{"formula": "clean CoSi2(111) surface with Si–Co–Si trilayer termination", "case": "N atom (bonded to 2 C, and to Si of the surface) of intact adsorbed pyridine, coverage 0.91 per nm²", "xc": "RPBE ΔSCF on r²SCAN+rVV10 geometries", "remark": "its lab check passed, but had no case like this", "N 1s XPS peak position on a Fermi-referenced binding-energy scale calibrated with one measured line [eV]": 399.64}
{"formula": "gaseous NbMe2⁺", "case": "triplet, cation of: dimethylniobium", "xc": "r²SCAN-D4//ωB97X-D3(BJ)", "remark": "the singlet is spin-contaminated, so the true gap is probably about twice this", "relative electronic energy of the singlet (triplet = 0) [eV]": 0.30}
{"formula": "P42/nmc tetragonal ZrO2:(La,F), La on 6.25% of cation sites, F on 3.12% of anion sites", "case": "stress-free, one quasi-random Zr30La2O62F2 cell", "xc": "r²SCAN", "remark": "not checked against measurements", "⟨ε_∞⟩": 4.96}
{"formula": "hydroxylated m-HfO2(-111) surface (OH coverage: 2.3 nm⁻² terminal, 2.3 nm⁻² bridging)", "case": "band of the bend of OH bonded to two Hf (the lower in wavenumber of 2 such; one mode per cell) at the reacting site after the step O-H* + O-HfCl3* → (O)2HfCl2* + HCl (earlier: HfCl4 binds at O-H and loses Cl as HCl), 1.3 nm² cell", "xc": "GGA-PBEsol", "remark": "such values missed their lab check in r2SCAN+rVV10; the product may have lower forms", "harmonic vibrational wavenumber ν̃ [1/cm]": 1000}
{"formula": "amorphous SiO2 with 4.1 OH per nm²", "case": "reaction O-H* + Ru(EtCp)2 → O-Ru(EtCp)* + EtCpH (Ru(EtCp)2 = bis(ethylcyclopentadienyl)ruthenium) at a full inhibitor layer of tris(dimethylamino)(methyl)silane (bound by SiMe(NMe2)3 + H* → SiC5H15N2* + C2H7N; 1.4 per nm²), less one molecule per cell,, 1.45 nm² cell, gas at 10 Pa", "xc": "transition-state theory on rev-vdW-DF2//r²SCAN+rVV10", "remark": "not checked against measurements; one patch of a glass that a learned potential made; the product can fall back, so it assumes a further step that takes 1 s; the slab has a lower form; with estimated vibrations", "log10(net TOF / s⁻¹) at 150 °C, without competing reactions": -13.5, "log10(net TOF / s⁻¹) at 250 °C, without competing reactions": -12.5, "log10(net TOF / s⁻¹) at 350 °C, without competing reactions": -12.2}
{"formula": "the second intermediate in the aqueous cleavage of the Hf-O bond of Hf(OH)3-OTi(OH)3 (a cluster model of doped or mixed HfO2) by F⁻", "case": "3 further explicit waters, etchant at 1 mol/L, a path on which the metal first binds the new group; at this point: with the bond whole and a new group other than water on the metal", "xc": "B3LYP-D4/C-PCM", "distance between the central Hf and the leaving O [Å]": 2.253, "length of the new Hf-F bond [Å]": 2.029, "angle θ between the newly formed bond and the bond to the leaving group (LG) [deg]": 86}
{"formula": "uncovered, distorted (100) face of TaN in its cubic phase", "case": "F atom (bonded to Ta of the surface; one of 2 alike) of reacted octafluorocyclobutane (split into C4F6 (on Ta) and 2 × F (on Ta)), coverage 0.65 per nm²", "xc": "r²SCAN ΔSCF on r²SCAN+rVV10 geometries", "remark": "its lab check passed, but had no case like this; the thin slab distorts; the surface is metastable, as it has a lower form; the slab is probably too thin, so it may be 0.4 eV off; other products may be lower", "F 1s XPS peak position on a Fermi-referenced binding-energy scale calibrated with one measured line [eV]": 684.40}
{"formula": "beta-silicon nitride", "case": "Al substitutional on Si (Al_Si), charge 0, spin 1/2, about Cs symmetry, nucleus: N with 3 Si at 1.74 to 1.76 Å, 2.82 Å from the atom with the most spin, mean of 2 alike", "xc": "r²SCAN on HSE06 geometries", "quadrupolar coupling constant C_Q for nitrogen-14 [MHz]": -1.27, "N↑ − N↓ in the atom's Voronoi cell [electrons]": 0.114}
{"formula": "La+Ta co-substituted Hf0.5Zr0.5O2 with the tetragonal P42/nmc structure (cation-site fractions: 12.5% La, 12.5% Ta)", "case": "stress-free, one quasi-random Hf12Zr12La4Ta4O64 cell", "xc": "r²SCAN+rVV10", "remark": "this method missed its lab check; the polar phase is strongly distorted; the tetragonal cell is distorted, and is tetragonal only on average", "energy relative to the polar orthorhombic Pca2_1 phase [meV per formula unit]": -31.1}
{"formula": "GaN(0001), with three F for every four top Ga atoms", "case": "etch step *GaF2 + *N + HF(g) + H2O(g) → *GaF2-F + *N-H + H2O(g) (HF splitting its H-F bond over GaF2 and N, with H2O as the proton's relay), 1.05 nm² cell", "xc": "r²SCAN+rVV10", "remark": "not checked against measurements; other bonds change too; the polar slab has an unscreened field", "reaction energy from the separated reactants to the separated products [eV]": -0.97}
{"formula": "neutral B atom interacting with a neutral Lu atom in vacuum", "case": "lowest electronic state found, relative to the separate atoms", "xc": "scalar-relativistic CCSD(T)", "remark": "not checked against measurements", "two-body interaction energy at 0.5 Å separation [eV]": 553.4, "two-body interaction energy at 0.6 Å separation [eV]": 310.7, "two-body interaction energy at 0.7 Å separation [eV]": 183.4, "two-body interaction energy at 0.8 Å separation [eV]": 109.6, "two-body interaction energy at 0.9 Å separation [eV]": 65.63, "two-body interaction energy at 1 Å separation [eV]": 39.56}
{"formula": "reaction CO* → C* + O* on Si-terminated tetragonal WSi2(112)", "xc": "rev-vdW-DF2", "remark": "not checked against measurements; the surface itself rearranges", "reaction energy for separately adsorbed reactants and products [eV]": -0.71}
{"formula": "the reaction CH3CH2CH* → CH3CH2C* + H* on Si-terminated ZrSi2(021) (axes c < a < b)", "xc": "r²SCAN+rVV10//rev-vdW-DF2", "remark": "the same calculation in rev-vdW-DF2 missed its lab check", "reaction barrier measured from the adsorbed reactant [eV]": 0.82}
{"formula": "copper", "sg": "Fm-3m", "case": "interstitial C paired with interstitial H, 108-site supercell, 4.38 Å apart, sharing no host neighbours, C beside 6 Cu, H beside 6 Cu", "xc": "r²SCAN", "V_rel(pair) − ΣV_rel(isolated defects) [Å^3]": 0.0, "max. displacement of a matrix atom [Å]": 0.12, "partial charge on carbon from Bader analysis [e]": -0.93, "minimum C-Cu distance [Å]": 1.90, "partial charge on hydrogen from Bader analysis [e]": -0.28, "minimum H-Cu distance [Å]": 1.82}
{"formula": "α-Al2O3", "sg": "R-3c", "case": "Br on O's site, net spin 0 μB at charge +5 and 1 μB at charge +4", "xc": "HSE", "remark": "it has rearranged away from the named sites; one charge is never the lowest (negative U); an unsure charge correction; such barriers missed their lab check, and real ones can be far lower", "hole capture barrier E_b (classical, CCD, initial charge state q = +4) [eV]": 0.13, "Marcus activation energy for hole capture by the defect in charge state +4 [eV]": 0.11}
{"formula": "amorphous In-Ga oxide (In:Ga = 1:1)", "case": "In atom (with a share of the trapped electrons; neighbours O at 2.08, 2.09, 2.16 and 2.20 Å; nearest metal In at 2.93 Å; 2.3 Å from the defect) at an O vacancy (charge 0; the missing O was bonded to 2 In and 1 Ga; nearest metals In at 1.8 Å, In at 2.3 Å, Ga at 3.0 Å, Ga at 3.1 Å and Ga at 3.3 Å)", "xc": "r²SCAN", "remark": "a learned potential made the glass", "n_s(defect) − n_s(no defect) within the same atom's sphere": 0.04}